1. intermetallic NbCoCuIn (#216), (110) slab, film 6.5 angstroms in thickness: HISS+SOC (remark: doubtful) work function 4.68 eV
2. titanium niobium silicide (TiNbSi₄) (#22), (110) slab, film 4.1 angstroms in thickness: r²SCAN work function 4.10 eV